Calculated properties

Calculations on Cd2Au3Ba [Pnma] with r2SCAN meta-GGA yield a frequency of the lowest-lying optical mode of 23 cm-1, a maximum phonon frequency ω_max at the Gamma point (no NAC) of 182 cm-1 and a frequency ω for in-phase motion of barium and its periodic copies of 67.9 cm-1.

With r2SCAN+rVV10, we obtain for orthorhombic calcium titanate [Pnma] a frequency of the lowest-lying optical mode of 66 cm-1 and a highest Γ-point phonon frequency including LO–TO splitting of 820 cm-1.

With r2SCAN+U, we obtain for MnNaK2O4 [Fddd] a frequency of the lowest-lying optical mode of 57 cm-1.

Calculations on Li2MnTi3O8 [P31c] with r2SCAN+U yield a frequency of the lowest-lying optical mode of 72 cm-1.

Calculations on V3InO8 [P1] with r2SCAN+U yield a frequency of the lowest-lying optical mode of 111 cm-1.

Calculations on YNi4Ge2 [Pnma] with r2SCAN meta-GGA yield a frequency of the lowest-lying optical mode of 32 cm-1, a maximum phonon frequency ω_max at the Gamma point (no NAC) of 285 cm-1 and a frequency ω for in-phase motion of yttrium and its periodic copies of 156.9 cm-1.

With r2SCAN+rVV10, we obtain for MgB2O4 (magnesium metaborate) [Pbcn] a frequency of the lowest-lying optical mode of 90 cm-1, a highest Γ-point phonon frequency including LO–TO splitting of 1609 cm-1, a total width of the hyperbolic bands of 683 cm-1 and an ω_min of the polar optical modes of 90 cm-1.

Calculations on Gd5C2Cl9 [P21/c] with r2SCAN meta-GGA yield a frequency of the lowest-lying optical mode of 22 cm-1.

Calculations on V3Ca5O13 [P63/m] with r2SCAN meta-GGA yield a frequency of the lowest-lying optical mode of 26 cm-1.

Calculations on VMg5O6 [C2/m] with r2SCAN+U yield a frequency of the lowest-lying optical mode of 269 cm-1.

With r2SCAN+U, we obtain for Mo2CaO4 [Fd-3m] a frequency of the lowest-lying optical mode of 132 cm-1.

Calculations on BiNaTe2 [I41/amd] with r2SCAN+rVV10 yield a frequency of the lowest-lying optical mode of -73 cm-1 and a highest Γ-point phonon frequency including LO–TO splitting of 173 cm-1.